Computed values

stannite Cu2MnSnS4 (#121)
functional: PET-OMat-S (machine-learned potential)
average volume per atom: 21 Å^3/atom

Ga3AlAs2Sb2 (#156), -3% biaxial strain parallel to (11-20)
functional: r2SCAN
average volume per atom: 25 Å^3/atom

Ta7Mo (#65), -2.4% biaxial strain parallel to (010)
functional: r2SCAN
average volume per atom: 17 Å^3/atom

CdInGaSe2Te2 (#5)
functional: PBEsol
average volume per atom: 30 Å^3/atom

Zr2TiGeO8 (#47)
functional: r2SCAN+SOC
average volume per atom: 11 Å^3/atom

In6Te3SeS2 (#1)
functional: SevenNet-l3i5+D3(BJ) (machine-learned potential)
average volume per atom: 29 Å^3/atom

WPt3 (#221)
functional: r2SCAN
average volume per atom: 15 Å^3/atom

BaYCuS3 (Cmcm)
functional: r2SCAN
average volume per atom: 23 Å^3/atom